{"formula": "tetragonal TiAlN₂", "sg": "I4₁/amd", "case": "interstitial I (Iᵢ) diffusion, at rest I takes a site of N and pushes that atom out, in the fastest direction, within the (001) plane", "xc": "r2SCAN+rVV10 + harmonic transition-state theory on rescaled r2SCAN geometries and vibrations", "remark": "not checked against measurements; the small cell strains the interstitial, raising its energy; the small cell strains the saddle, raising its energy; one saddle of the network is mostly a move of host atoms, with an assumed prefactor; a lower path may have been missed; most of the impurity would be trapped at vacancies, so a measured diffusivity would be lower; reaching this path from the most stable site may cost more", "log₁₀ D (D in m²/s) at 100 °C": -62.3, "log₁₀ D (D in m²/s) at 400 °C": -37.9, "log₁₀ D (D in m²/s) at 800 °C": -26.5, "apparent activation energy of the diffusion coefficient at 400 °C [eV]": 4.07, "log₁₀[D₀/(m² s⁻¹)] at 400 °C": -7.4}
{"formula": "4H-SiC", "case": "substitutional Sc on the Si site adjacent to the C vacancy, on the hexagonal site of C and the quasi-cubic site of Si, net spin 1 μB at charge 0 and 0 μB at charge -1", "xc": "r2SCAN", "remark": "the spin is unsure; from an extrapolated curve; such barriers missed their lab check, and real ones can be far lower", "classical electron capture barrier at charge 0 from the configuration coordinate diagram [eV]": 0.23, "classical barrier to hole trapping by the defect in charge state -1, from configuration-coordinate curves [eV]": 1.12}
{"formula": "Ge-I", "case": "substitutional P adjacent to interstitial O, at the measured lattice, charge +1, Cs symmetry, local vibrational mode: the highest of 4, shared by the defect's O and P", "xc": "r2SCAN", "fractional contribution of the defect's oxygen atom to the kinetic energy of the mode": 0.76, "fractional contribution of the defect's phosphorus atom to the kinetic energy of the mode": 0.23, "tilt of the defect O atom's oscillation direction away from ⟨111⟩ [degrees]": 7}
{"formula": "α-cristobalite SiO₂(101) surface with 4.9 OCH₃ groups per nm²", "case": "surface C atom (bonded to 3 H, and to Cl of the adsorbate; 0.5 Å above the adsorbate-free surface's top heavy atom) beside reacted AlCl3 (split into AlCl2 (on O) and CH3Cl (with CH3 from the slab, with no bond to the surface)), coverage 0.61 per nm²", "xc": "r2SCAN ΔSCF on r2SCAN+rVV10 geometries", "remark": "its lab check passed, but had no case like this; other products may be lower", "C 1s binding energy (referenced to the vacuum level of the adsorbate-free surface, calibrated to one measured line) [eV]": 290.48}
{"formula": "a-InGaZnO (In:Ga:Zn = 2:1:3)", "case": "O atom (bonded to 1 In, 1 Ga and 1 Zn at 1.83 to 2.08 Å), defect-free, quenched sample 3", "xc": "r2SCAN", "remark": "such values missed their lab check; a learned potential made the glass", "¹⁷O quadrupolar coupling constant C_Q [MHz]": 3.37, "quadrupolar asymmetry parameter η_Q": 0.47}
{"formula": "TiN(111), with a full layer of NH in the places of the next N", "case": "Zr atom (bonded to 4 Cl, and to 3 N of the surface) of intact adsorbed ZrCl4, coverage 1.08 per nm²", "xc": "r2SCAN ΔSCF on r2SCAN+rVV10 geometries", "remark": "not checked against measurements; an idealized termination; less sure for a transition metal in a compound", "Zr 3d5/2 BE shift from Zr with 4 bonded Cl neighbors in ZrCl₄ vapor (WF of the adsorbate-free surface added) [eV]": -5.40, "Zr 3d5/2 binding-energy shift excluding final-state relaxation, with the pre-adsorption surface work function added (reference: Zr bonded to 4 Cl in gas-phase ZrCl₄) [eV]": -2.83, "final-state (FS) term of the Zr 3d5/2 CLS (ref. Zr bound to 4 Cl in ZrCl₄ gas, adsorbate-free surface WF added) [eV]": -2.57}
{"formula": "SiMe3Cl adsorbed on GaN(0001), with three Cl for every four top Ga atoms", "case": "coverage 0.95 per nm², intact", "xc": "r2SCAN+rVV10", "remark": "the slab has an unscreened polarization field", "shortest nonbonded Cl···Cl distance between adsorbate and surface [Å]": 3.56}
{"formula": "BAs:Zn (F-43m, [Zn] = 2.3×10²¹ cm⁻³, 6.25% of the B sublattice)", "case": "periodic array of neutral dopants, at the undoped r2SCAN lattice, no spin-orbit coupling", "xc": "HSE06 on r2SCAN geometries", "remark": "not checked against measurements", "cell volume times rms matrix element of the dopant potential between valence states separated by 0.93 Å⁻¹ and lying 0.52 eV from the band edge [eV Å³]": 140}
{"formula": "monoclinic HfO2", "sg": "P21/c", "case": "F on O's site next to Lu on Hf's site, charge -1, spin 1/2, on the O site with 3 Hf at a mean 2.08 Å, about C1 symmetry", "xc": "HSE06", "total net spin on fluorine atoms [electrons]": 0.01, "total net spin on hafnium atoms [electrons]": 0.64, "total net spin on lutetium atoms [electrons]": 0.00, "total net spin on oxygen atoms [electrons]": 0.35}
{"formula": "cubic Mo", "sg": "Im-3m", "case": "B-H interstitial pair, 108-site supercell, 3.88 Å apart, sharing no host neighbours, B beside 6 Mo, H beside 4 Mo", "xc": "PBEsol on rescaled r2SCAN geometries", "remark": "not checked against measurements", "E_bind (> 0 attractive, < 0 repulsive) [eV]": 0.071}
{"formula": "AuAl2", "sg": "Fm-3m", "case": "dissolved Nb, rich limits set by the pure elements or spontaneous vacancies, ignoring other compounds", "xc": "optB86b-vdW on r2SCAN geometries", "remark": "the same calculation in r2SCAN missed its lab check", "equilibrium activation energy for diffusion by the Al vacancy mechanism, relative to its most stable site (Au-rich limit) [eV]": 1.98, "equilibrium activation energy Q for diffusion via Al vacancies in the Al-rich limit, measured from its lowest-energy site [eV]": 2.64}
{"formula": "reaction RuCp2* → Ru(cyclo[CCHCHCHCH])(Cp)* + H* on Al/Ru-terminated RuAl(110)", "xc": "r2SCAN+rVV10//rev-vdW-DF2", "remark": "this method puts whole depositions too far uphill; an adsorbate's ring lies on the surface, and has nearly left its metal; the slab's lower magnetic state isn't used", "Δ_rE for separately adsorbed species [eV]": -2.13}
{"formula": "reaction Al(CH3)3* → Al(CH3)2* + CH3* on Al-terminated γ-TiAl(110) precovered with 17.5 F per nm²", "case": "1.37 nm² cell", "xc": "RPBE//rev-vdW-DF2", "remark": "the surface itself rearranges; an adsorbed state may be short-lived; the layer has a lower arrangement that the search missed; the barrier may be too high, as the path starts above the reactants' lowest state; the search may have missed a lower arrangement of the layer; may include a further rebuilding of the surface", "activation energy (E_a) relative to the adsorbed reactant state [eV]": 0.96}
{"formula": "corundum (Al₂O₃)", "case": "substitutional N on the O site adjacent to substitutional Zn on the Al site, charge +1, spin 1/2, about C1 symmetry, nucleus: O with 4 Al at 1.85 to 2.01 Å, 2.59 Å from the atom with the most spin", "xc": "HSE06", "remark": "this charge is never the stable one", "isotropic hyperfine parameter a for ¹⁷O [MHz]": -15.7, "anisotropic ¹⁷O hyperfine coupling constant b (A∥ = a + 2b) [MHz]": -7.84, "quadrupolar coupling constant χ of oxygen-17 [MHz]": 2.17, "electric field gradient asymmetry parameter": 0.42, "integrated spin magnetization in the atom's Voronoi volume [electrons]": 0.043, "site-projected net spin of s character (PAW sphere) [electrons]": 0.002}
{"formula": "8-formula-unit CaTiO₃ perovskite supercell with 1 C substituted for Ti", "case": "stress-free, space group P1, pseudocubic axes a ≤ b ≤ c", "xc": "PBEsol on r2SCAN+rVV10 geometries", "remark": "not checked against measurements", "avg. Ca Born effective charge (BEC, aa component) [e]": 2.44, "mean Ca BEC along b [e]": 2.44, "mean cc component of the Born effective charge tensor of Ca [e]": 2.48, "avg. Ti Born effective charge (BEC, aa component) [e]": 6.15, "mean Ti BEC along b [e]": 6.07, "mean cc component of the Born effective charge tensor of Ti [e]": 6.02}
{"formula": "a-InGaO (In:Ga = 2:1)", "case": "O atom (bonded to 4 In; 3.37 Å from the defect) at an O vacancy with one H 2.6 Å away (charge -1; as H on metal; the missing O was bonded to 2 In and 1 Ga; the metals nearest to the vacant site are In at 1.4 Å, In at 1.9 Å, Ga at 2.2 Å, In at 3.4 Å and In at 3.4 Å)", "xc": "LAK on r2SCAN geometries", "remark": "such values missed their lab check; a learned potential made the glass; metals trap two of the electrons, and in HSE06 such forms are almost never as stable as charge +1", "¹⁷O quadrupolar coupling constant C_Q [MHz]": 1.90}
{"formula": "the reaction CH3CNHCH* → CH3CNCH* + H* on Co/Si-terminated CoSi2(110)", "xc": "optB88-vdW//rev-vdW-DF2", "remark": "not checked against measurements", "Δ_rE for separately adsorbed species [eV]": 0.06}
{"formula": "a-GaZnO (Ga:Zn = 1:5)", "case": "O vacancy holding two H (charge +2)", "xc": "r2SCAN", "remark": "not checked against measurements; a learned potential made the glass; with the core hole its sign may differ; some sites include a lasting rearrangement of the glass", "site-to-site 1σ variation in the initial-state O 1s CLS for 7 sites, each an average over O within 4 Å of the defect other than hydroxyl O, relative to the same atoms without the defect [eV]": 0.09}
{"formula": "otherwise clean AlSb(110) surface", "case": "reaction C2H5* + H* → C2H6(g) (recombinative desorption) at two top atoms that face each other across a trough (Al-C2H5 and Sb-H), 1.61 nm² cell", "xc": "transition-state theory on ωB97M-V//r2SCAN+rVV10", "remark": "r2SCAN+rVV10 missed its lab check on barriers", "log10 of the rate constant in s⁻¹ at 400 °C": 3.4, "log10 of the rate constant in s⁻¹ at 550 °C": 5.1, "log10 of the rate constant in s⁻¹ at 700 °C": 6.3}
{"formula": "cadmium-doped γ-InSe, R3m, with Cd substituting for 2% of the In atoms (3.4×10²⁰ /cm³)", "case": "bulk layered crystal, periodic array of neutral dopants, site beside 3 Se and 1 In (in its layer's upper half, along z), at the undoped r2SCAN+rVV10 lattice, site symmetry 3m, no spin-orbit coupling", "xc": "r2SCAN on r2SCAN+rVV10 geometries", "remark": "the same calculation in HSE06 missed its lab check; another form is close in energy, and other methods may prefer it", "optical band gap widening [eV]": 0.446, "optical effective mass of the valence-band holes [m_0]": 0.496, "ħω_p [eV]": 0.972}
{"formula": "zinc blende Zn0.67Mg0.33O with In on 12.5% of the cation sites and compensating vacancies on 6.25% of the cation sites", "case": "stress-free, one quasi-random Zn23Mg16In6O48 cell", "xc": "HSE06 on r2SCAN+rVV10 geometries", "remark": "not checked against measurements", "total energy difference with respect to the wurtzite phase [meV per formula unit]": 44.5}
{"formula": "a free-standing (-111) film of 6 cation layers cut from monoclinic (P21/c) HfO2", "case": "bare, doped with 1 Ti for Hf per 44 Å² cell, dopants in the middle layers", "xc": "r2SCAN+rVV10", "remark": "not checked against measurements", "average bond-vector change from doping in the 1-from-surface cation layer, both-face mean [Å]": 0.02, "average bond-vector change from doping in the 2-from-surface cation layer, both-face mean [Å]": 0.03, "average bond-vector change from doping in the 3-from-surface cation layer, both-face mean [Å]": 0.05}
{"formula": "zinc blende ZnS with Mg on 4.17% of the cation sites", "case": "stress-free, one quasi-random Zn46Mg2S48 cell", "xc": "LDA", "remark": "not checked against measurements", "total energy difference with respect to the wurtzite phase [meV per formula unit]": -6.1}
{"formula": "Ga_Si near the SiO₂/GaN polar-face interfaces", "case": "2.0 Å into the amorphous SiO2 from interface 2, the N face, (000-1), of GaN against SiO2, at a site bonded to 1 N + 3 O", "xc": "HSE06", "remark": "one site in one model; this method missed its lab check", "(0/-1) charge transition level above the VBM of GaN [eV]": 1.14, "(0/-1) charge transition level below the CBM of GaN [eV]": 2.07, "ε(0/-1) − E_VBM, a-SiO₂ [eV]": 2.18, "depth of the (0/-1) defect level below the conduction band edge of amorphous SiO₂ [eV]": 5.29}